Computed values

rev-vdW-DF2 predicts that F migration at Rh(100) (toward the bulk) (the most weakly bound atom of an adsorbed layer of 10.4 F atoms/nm² (6 per cell), with the others left on the surface, from its most stable site up to 2.15 Å deep to that 2.15 to 4.3 Å deep) (remark: not checked against measurements; metastable, as a structure with another adatom moved lies lower; the saddle leads to a state with a displaced host atom; the saddle leads to a state with another adatom moved; not the effective barrier, as the route passes a lower minimum that would trap the atom) has an energy of the saddle point relative to the starting site, without zero-point energy of 2.64 eV. rev-vdW-DF2 gives outward silicon transport at the (111)-oriented palladium surface (1.7 Si atoms/nm², from its most stable site 2.15 to 4.3 Å deep to that on the surface) (remark: not checked against measurements; metastable, as a structure with a displaced host atom lies lower; the saddle leads to a state with a displaced host atom; not the effective barrier, as the route passes a lower minimum that would trap the atom) an energy of the saddle point relative to the starting site, without zero-point energy of 0.37 eV. rev-vdW-DF2 predicts that inward B diffusion at the FM Ni(100) surface (1.8 B atoms/nm², from its most stable site up to 2.15 Å deep to that 2.15 to 4.3 Å deep) (remark: not checked against measurements; a host atom moved far off its site; a whole plane shifted sideways, so it may depend on the slab's size; the saddle leads to a state with a displaced host atom; not the effective barrier, as the route passes a lower minimum that would trap the atom) has an energy of the saddle point relative to the starting site, without zero-point energy of 1.40 eV. rev-vdW-DF2 gives outward transport of chlorine atoms at the NbSi₂ (10-12) facet terminated by silicon (1.0 Cl atoms/nm², from its most stable site 2.15 to 4.3 Å deep to that up to 2.15 Å deep) (remark: not checked against measurements; metastable, as a structure with a displaced host atom lies over 1 eV lower; the saddle leads to a state with a displaced host atom; not the effective barrier, as the route passes a lower minimum that would trap the atom) an energy of the saddle point relative to the starting site, without zero-point energy of 0.50 eV. BEEF-vdW on rescaled rev-vdW-DF2 geometries predicts that inward diffusion of P at the Si/Ti-terminated C54-TiSi2(131) surface (axes a < b < c, 1.4 P atoms/nm², from its most stable site up to 2.15 Å deep to that 2.15 to 4.3 Å deep) (remark: not checked against measurements; a host atom moved far off its site; metastable, as a structure with a displaced host atom lies over 1 eV lower; the saddle leads to a state with a displaced host atom; not the effective barrier, as the route passes a lower minimum that would trap the atom) has an energy of the saddle point relative to the starting site, without zero-point energy of 0.49 eV. rev-vdW-DF2 predicts that outward silicon transport at the (111)-oriented iridium surface (1.7 Si atoms/nm², from its most stable site 2.15 to 4.3 Å deep to that on the surface) (remark: not checked against measurements; metastable, as a structure with a displaced host atom lies over 1 eV lower; the saddle leads to a state with a displaced host atom; not the effective barrier, as the route passes a lower minimum that would trap the atom) has an energy of the saddle point relative to the starting site, without zero-point energy of 0.05 eV. BEEF-vdW on rescaled rev-vdW-DF2 geometries predicts that outward diffusion of N at the Si-terminated tetragonal MoSi2(112) surface (the most weakly bound atom of an adsorbed layer of 4.8 N atoms/nm² (4 per cell), with the others left on the surface, from its most stable site 2.15 to 4.3 Å deep to that up to 2.15 Å deep) (remark: not checked against measurements; not the effective barrier, as the route passes a lower minimum that would trap the atom) has an energy of the saddle point relative to the starting site, without zero-point energy of 0.50 eV. BEEF-vdW on rescaled rev-vdW-DF2 geometries predicts that outward diffusion of S at the Al-terminated Al3Ti(110) surface (1.4 S atoms/nm², from its most stable site 2.15 to 5 Å deep to that on the surface) (remark: not checked against measurements; metastable, as a structure with a displaced host atom lies over 1 eV lower; the saddle leads to a state with a displaced host atom; not the effective barrier, as the route passes a lower minimum that would trap the atom) has an energy of the saddle point relative to the starting site, without zero-point energy of 0.90 eV.